{"formula": "CdP2", "sg": "Pna21", "xc": "r2SCAN", "⟨ε_static⟩": 10.7, "mean polar phonon frequency [meV]": 24, "mean phonon energy [meV]": 29}